Calculated properties

crystal & space group & case & theory & remark & result \\
\hline
Pb2ZrTiO6 & P4mm & - & GGA-PBEsol & without LO-TO splitting & ω$_{max}$(Γ) 783 cm^-1 \\
RuPb$_2$TaO$_6$ & Fm-3m, cubic & -3% biaxial strain in the (111) plane, other dimensions held & GGA-PBE & - & near-Fermi-level density of states (DOS, window half-width ≈ 0.2 eV) 0.319 states/eV per atom; spin polarization P close to the Fermi level -71.16 %; largest local magnetic moment (spin contribution) 0.742 μB; ΔE vs. the undeformed cell 32.07 meV per atom; ⟨σ$_∥$⟩ (tension positive) -13.53 GPa \\
NbPtNi$_2$Si$_4$ & Pm, monoclinic & - & GGA-PBEsol & - & D$_{calc}$ 7.700 g/cc; average nearest-neighbour interatomic distance 2.329 Å; cell length a 5.100 Å; length of lattice vector b 3.491 Å; c 6.454 Å; β angle of the conventional unit cell 103.7 ° \\
HfNbGe2O8 & I-4 & - & GGA-PBE & doubtful & near-Fermi-level density of states (DOS, window half-width ≈ 0.4 eV) 0.229 states/eV per atom \\
Cu$_3$Sn & Pmmn, orthorhombic & at 6 GPa & GGA-PBE & - & first-shell Sn bond distance (max.) 2.752 Å; (V − V$_0$)/V$_0$ -4.847 % \\
ordered WSe$_{1.75}$Te$_{0.25}$ & Cm, monoclinic & +2.4% biaxial strain in the (100) plane, other dimensions held & PBE+D3(BJ) & - & average nearest-neighbour interatomic distance 2.567 Å; shortest center-to-vertex distance in the Te coordination polyhedron 2.721 Å; first-shell Te bond distance (max.) 2.724 Å \\
Zr3Se2S4 & P-1 & on the lattice of Sn3Se2S4 & r2SCAN+D3(BJ) & - & average nearest-neighbour interatomic distance 2.590 Å; average Zr-site bond length (6 nearest neighbors) 2.607 Å \\
ordered In$_{0.75}$Ga$_{0.25}$P$_{0.5}$As$_{0.5}$ & Pmm2, orthorhombic & - & GW (G0W0 from PBE) & - & computed minimum direct energy gap 0.702 eV \\